Simulation summary

Q: What does transition-state theory on PBEsol with r²SCAN+rVV10's prefactor give for a single Ti adatom at a B step (with a triangular microfacet) of Cu(111) (remark: the same calculation in r2SCAN+rVV10 missed its lab check on barriers)?
A: The Γ_hop per path for step descent at 25 °C is 0.0012 s⁻¹, the Γ_hop per path for step descent at 100 °C is 1.3 s⁻¹, the Γ_hop per path for step descent at 250 °C is 3800 s⁻¹ and the Γ_hop per path for step descent at 400 °C is 310000 s⁻¹.

Q: What does transition-state theory on r²SCAN+rVV10 with PBEsol's prefactor give for a single Cr adatom at an A step (with a square microfacet) of Rh(111) (remark: this method missed its lab check on barriers; the slab's magnetism may be an artefact)?
A: The Γ_hop per path for step descent at 25 °C is 63000 s⁻¹, the Γ_hop per path for step descent at 100 °C is 2.3e+06 s⁻¹, the Γ_hop per path for step descent at 250 °C is 1.4e+08 s⁻¹ and the Γ_hop per path for step descent at 400 °C is 1.3e+09 s⁻¹.